trigonal AsP in P3m1, trigonal, neutral V_As, 36-atom supercell | LDA | density of states within about 0.4 eV of the Fermi level: 0.226 states/eV per atom
tetragonal Ca2Ni3GaGe4 in P-4m2, tetragonal | GGA-PBEsol | density of states within about 0.4 eV of the Fermi level: 0.451 states/eV per atom
tetragonal potassium monouranate in I4/mmm, tetragonal, neutral V_U, 35-atom supercell | PBEsol+U | net spin moment of the cell: 6 μB | largest spin moment on one atom: 1.061 μB
Au4CuGa2 in Pbam, neutral Ga-on-Cu antisite, 28-atom cell | HISS | density of states within about 0.4 eV of the Fermi level: 0.220 states/eV per atom
monoclinic Li2NbO3 in C2/m, monoclinic, Zn_Li (site 3 of 3), substitution level 1/12 | r²SCAN | substitution energy: 2.99 eV
rhombohedral SnGe6 in R-3m, rhombohedral, neutral V_Ge (site 1 of 6), 42-atom supercell | GGA-PBEsol | density of states within about 0.4 eV of the Fermi level: 0.176 states/eV per atom
monoclinic Mo3S2Se4 in Cm, monoclinic | PET-MAD-S 1.6 (machine-learned potential) (remark: doubtful: it includes the strain energy of another functional's geometry) | formation energy: -0.82 eV per atom
monoclinic Ga4Al2PAs5 in Pm, monoclinic, neutral V_As (site 5 of 5), relative to the pure elements, supercell of 24 atoms | SevenNet-l3i5 (machine-learned potential) | formation energy: 3.43 eV
tetragonal Hf5Ru4Ni(110) in P4/mmm, tetragonal, t_film = 9.0 Å | r²SCAN | work function: 4.35 eV
trigonal Pd7Cu4Ga in P-3m1, trigonal | r2SCAN+SOC (remark: doubtful: the average over energy may be far from the value at the Fermi level itself, and can even change the other way) | density of states within about 0.4 eV of the Fermi level: 0.564 states/eV per atom
rhombohedral trinickel carbide in R-3c, rhombohedral, Al_Ni, Al doping level: 16.7% | AM05 | density of states within about 0.4 eV of the Fermi level: 0.392 states/eV per atom
Ti2Cr2CN3 in R-3m, (11-20) surface, 5.9 Å film | r²SCAN (remark: doubtful) | work function: 4.04 eV
rhombohedral Rh2Co3 in R-3m, rhombohedral | GGA-PBEsol | formation energy: 0.09 eV per atom
tetragonal CdZnSi2P4 in I-4, tetragonal | DD-PBE0 | computed widest gap near the Fermi level: 2.016 eV | computed gap between filled and empty levels: 2.016 eV
rhombohedral LaYPS in R3m, rhombohedral | HSE | density of states within about 0.4 eV of the Fermi level: 0.300 states/eV per atom
monoclinic Ba2BiSbO6(010), t_film = 6.0 Å | r2SCAN+D4 | electron affinity: 2.48 eV
monoclinic CdZn2S3 in Cm, monoclinic, neutral V_Zn (site 4 of 4), 36-atom supercell | r²SCAN (remark: doubtful: the moment doesn't fit the electron count, so bands are partly filled on this k-mesh) | net spin moment of the cell: 0.982 μB | largest spin moment on one atom: 0.164 μB
tetragonal V2Pd(100) in P4/nmm, tetragonal, t_film = 5.9 Å | GGA-PBEsol | computed band gap: 0.00 eV
SrCaZnAs2 in Cmc21, (110) surface, 8.2 Å film | HSE | surface energy: 0.94 J/m²
tetragonal SrMg4Y3 in P4/mmm, tetragonal, Cd_Mg, substitution level 1/16 | GGA-PBEsol | substitution energy: -0.57 eV
rhombohedral FeCo2Ni4(11-20) in R3m, rhombohedral, t_film = 4.9 Å | GGA-PBEsol | surface energy: 2.76 J/m²
Cd7HgSe7Te in P3m1 | GGA-PBEsol | computed gap between filled and empty levels: 0.000 eV
rhombohedral CoPt2Ni2 in R3m, rhombohedral, neutral V_Co, 35-atom supercell | GGA-PBEsol | density of states within about 0.4 eV of the Fermi level: 1.320 states/eV per atom | spin polarisation near the Fermi level: -51.93 % | net spin moment of the cell: 23.71 μB | largest spin moment on one atom: 1.905 μB
triclinic ordered PbSe0.25Te0.75 in P-1, triclinic, In_Pb (next to 1 Se and 5 Te), substitution level 1/16 | SevenNet-l3i5 (machine-learned potential) | substitution energy: 0.29 eV
orthorhombic Mn6Co5Pt in Immm, orthorhombic | GGA-PBEsol | lowest optical phonon at the zone centre (negative if imaginary): 115.5 cm⁻¹
orthorhombic Au5Ag6Sn(001) in Immm, orthorhombic, t_film = 6.1 Å | r²SCAN | work function: 4.60 eV
η-Ti3N2(11-20), t_film = 6.0 Å | HSE | computed band gap: 0.00 eV
cubic CoNiCuSi in F-43m, cubic, neutral Ni_Cu, 32-atom supercell | HSE (remark: doubtful) | net spin moment of the cell: 14.52 μB
hexagonal barium iridium trioxide(10-10) in P63mc, hexagonal, t_film = 9.9 Å | HISS (remark: doubtful: it includes the strain energy of another functional's geometry) | surface energy: 0.50 J/m²
tetragonal CsMgBi(100) in P4/nmm, tetragonal, t_film = 7.5 Å | r²SCAN | electron affinity: 2.51 eV
trigonal barium zinc oxide in P3121, trigonal | HSE | elastic constant C44: 41.99 GPa | Poisson's ratio (Hill average): 0.321 | longitudinal speed of sound in a polycrystal: 4.938 km/s | transverse speed of sound in a polycrystal: 2.534 km/s | elastic Debye temperature: 329.7 K
tetragonal CaMg5Sc4 in P4/mmm, tetragonal, neutral V_Mg (site 3 of 3), 40-atom supercell | r²SCAN | mean outward shift of the defect site's first shell of neighbours: -0.087 Å | largest shift of a host atom: 0.195 Å